Computed values

| Crystal | Case | Theory | Remark | E$_{seg}$ vs. substitutional solute in bulk Ru (E$_{seg}$ < 0: segregation favored) [eV] |
|---|---|---|---|---|
| Zn at the (20-21)[1-210] symmetric tilt grain boundary of hcp Ru | solute swapped for a Ru atom 2.2 Å from the plane of the boundary, one per 0.72 nm² of boundary area | r2SCAN | this method missed its lab check | -0.33 |